r2SCAN predicts that a Sb_{Si} center (8-fold site) in tetragonal CaNi4Si6 in #121 (1 of 18 replaced) has a ΔE_sub of 0.94 eV.